Simulation summary

Calculations on the reaction Mo(NH2)* → Mo* + NH2* on Mo/N-terminated β-Mo2N(001) with rev-vdW-DF2 yield a r(Mo···N) of the scissile bond in the transition structure of 2.63 Å, an imaginary frequency of the transition state (magnitude, rigid slab) of 96 1/cm, a net QTAIM charge on the adsorbate in the transition state of -0.15 e and a ZPE correction to Ea,fwd of -0.03 eV. With rev-vdW-DF2, we obtain for the reaction Mo((CH3)3CN)2(N(CH3)2)2* → Mo((CH3)3CN)(N(CH3)2)2* + (CH3)3CN* on Si-terminated Mo3Si(110) (remark: the barrier may be far too high, as the path may not begin at the reactant's lowest pose) a r(Mo···N) of the scissile bond in the transition structure of 2.79 Å, an imaginary frequency of the transition state (magnitude, rigid slab) of 85 1/cm, a net QTAIM charge on the adsorbate in the transition state of -1.84 e and a ZPE correction to Ea,fwd of -0.02 eV. With rev-vdW-DF2, we obtain for the reaction Mo((CH3)3CN)(N(CH3)2)2* → Mo(N(CH3)2)2* + (CH3)3CN* on Mo(110) (remark: the saddle has no imaginary mode on a rigid slab) a r(Mo···N) of the scissile bond in the transition structure of 3.23 Å, a net QTAIM charge on the adsorbate in the transition state of -1.37 e and a ZPE correction to Ea,fwd of -0.04 eV. Calculations on the reaction Mo(CH3C(CH2)(CH3)N)* → Mo* + CH3C(CH2)(CH3)N* on Si-terminated Mo5Si3(110) with rev-vdW-DF2 yield a r(Mo···N) of the scissile bond in the transition structure of 2.88 Å, an imaginary frequency of the transition state (magnitude, rigid slab) of 38 1/cm, a net QTAIM charge on the adsorbate in the transition state of -1.20 e and a ZPE correction to Ea,fwd of 0.02 eV. With rev-vdW-DF2, we obtain for the reaction Mo(CH3NCH2)* → Mo* + CH3NCH2* on Si-terminated hexagonal MoSi2(10-11) (remark: the surface itself rearranges) a r(Mo···N) of the scissile bond in the transition structure of 3.26 Å, an imaginary frequency of the transition state (magnitude, rigid slab) of 60 1/cm, a net QTAIM charge on the adsorbate in the transition state of -1.01 e and a ZPE correction to Ea,fwd of 0.01 eV.